First-principles data

At the r²SCAN with spin–orbit coupling level, K2PbBeBr6 (R3) shows a r²SCAN bandgap including SOC of 3.70 eV.
According to r²SCAN with spin–orbit coupling, C22H18O8Zn (C2, No. 5) has a r²SCAN bandgap including SOC of 2.46 eV.
According to r²SCAN with spin–orbit coupling, Li2Pt(OH)6 (lithium hexahydroxyplatinate) (P21/c, No. 14) has a r²SCAN bandgap including SOC of 3.04 eV.
According to r²SCAN with spin–orbit coupling, BiCu2Rb4As (Amm2, No. 38) has a r²SCAN bandgap including SOC of 0.97 eV.
According to r²SCAN with spin–orbit coupling, C14H24O2 (P21, No. 4) has a r²SCAN bandgap including SOC of 4.24 eV.
According to r²SCAN with spin–orbit coupling, Cu2AgCsS2 (C2/m, No. 12) has a r²SCAN bandgap including SOC of 1.83 eV.
According to r²SCAN with spin–orbit coupling, NaIn3F6 (Fm-3m) has a r²SCAN bandgap including SOC of 3.40 eV.
At the r²SCAN with spin–orbit coupling level, CdPb2O2Br2 (C2/m, No. 12) shows a r²SCAN bandgap including SOC of 2.42 eV.
According to r²SCAN with spin–orbit coupling, AlMg2SbO6 (R3, No. 146) has a r²SCAN bandgap including SOC of 4.15 eV.
At the r²SCAN with spin–orbit coupling level, C15H13F (Cc, No. 9) shows a r²SCAN bandgap including SOC of 3.46 eV.
According to r²SCAN with spin–orbit coupling, CdTlKSe2 (C2/m, No. 12) has a r²SCAN bandgap including SOC of 1.51 eV.
At the r²SCAN with spin–orbit coupling level, Na2HgCl4 (disodium tetrachloromercurate) (Cmmm, No. 65) shows a r²SCAN bandgap including SOC of 2.90 eV.
According to r²SCAN with spin–orbit coupling, BiAcLiH (P3m1, No. 156) has a r²SCAN bandgap including SOC of 1.18 eV.
According to r²SCAN with spin–orbit coupling, ScTlCs2Br6 (R-3, No. 148) has a r²SCAN bandgap including SOC of 3.15 eV.
At the r²SCAN with spin–orbit coupling level, C6H6BBrO2 (bromobenzeneboronic acid) (P-1, No. 2) shows a r²SCAN bandgap including SOC of 3.82 eV.
At the r²SCAN with spin–orbit coupling level, Ba3(BO3)2 (barium orthoborate) (C2/m, No. 12) shows a r²SCAN bandgap including SOC of 3.51 eV.
At the r²SCAN with spin–orbit coupling level, beta-SnNa shows a r²SCAN bandgap including SOC of 0.69 eV.
According to r²SCAN with spin–orbit coupling, AlBiBaO4 (P21/m, No. 11) has a r²SCAN bandgap including SOC of 3.22 eV.
According to r²SCAN with spin–orbit coupling, C4H7NO6 (P21/c) has a r²SCAN bandgap including SOC of 3.72 eV.
According to r²SCAN with spin–orbit coupling, NbCa2Na3O6 (Fddd, No. 70) has a r²SCAN bandgap including SOC of 4.23 eV.
According to r²SCAN with spin–orbit coupling, WO5Te (Cc, No. 9) has a r²SCAN bandgap including SOC of 2.70 eV.
According to r²SCAN with spin–orbit coupling, CaReO4Cl·2H2O (Cmcm) has a r²SCAN bandgap including SOC of 3.65 eV.
According to r²SCAN with spin–orbit coupling, beta-cristobalite silicon(IV) oxide (Fd-3m, No. 227) has a r²SCAN bandgap including SOC of 6.05 eV. As measured, SiO2 (amorphous, fused silica) has a band gap of 9.0 eV (298 K).
At the r²SCAN with spin–orbit coupling level, ZnYKSe3 (Cmcm, No. 63) shows a r²SCAN bandgap including SOC of 2.46 eV.
At the r²SCAN with spin–orbit coupling level, GaOBr (gallium oxide bromide) (Pca21, No. 29) shows a r²SCAN bandgap including SOC of 2.42 eV.
At the r²SCAN with spin–orbit coupling level, AlMgNa2F7 (Imma, No. 74) shows a r²SCAN bandgap including SOC of 7.82 eV.
At the r²SCAN with spin–orbit coupling level, AuCuRb2O4 (Amm2, No. 38) shows a r²SCAN bandgap including SOC of 0.93 eV.
According to r²SCAN with spin–orbit coupling, ordered Mg0.25Hg0.75Te (Pmn21, No. 31) has a r²SCAN bandgap including SOC of 0.24 eV.
At the r²SCAN with spin–orbit coupling level, NaPbVO4 (P21/m) shows a r²SCAN bandgap including SOC of 3.47 eV.
According to r²SCAN with spin–orbit coupling, BiYK2Te4 (P2/m, No. 10) has a r²SCAN bandgap including SOC of 1.26 eV.
At the r²SCAN with spin–orbit coupling level, GaPbBrCl2 (P21/m, No. 11) shows a r²SCAN bandgap including SOC of 2.65 eV.
According to r²SCAN with spin–orbit coupling, NaK3Te2O8 (P-3m1, No. 164) has a r²SCAN bandgap including SOC of 3.31 eV.